Calculated properties

According to r²SCAN, In6NiCuPd4 (I4/mmm) has an elastic stiffness coefficient c33 of 150.5 GPa, an elastic stiffness coefficient c44 of 55.75 GPa, a ν_VRH of 0.378, a longitudinal sound velocity vl (polycrystalline) of 4.127 km/s, a transverse sound velocity vt of the polycrystalline aggregate of 1.828 km/s and an elastic-constant Debye temperature TD of 239.2 K.
According to MS0, ZrS (P63/mmc) has an E_form of -1.6 eV/atom.
At the SevenNet-l3i5 (machine-learned potential) level, In2S2Te (Immm) shows an E_form of -0.4 eV/atom.
According to r²SCAN, Gd6Cu2ZnAg3 (I4mm) has a transverse sound velocity vt of the polycrystalline aggregate of 1.607 km/s and an elastic-constant Debye temperature TD of 188.9 K.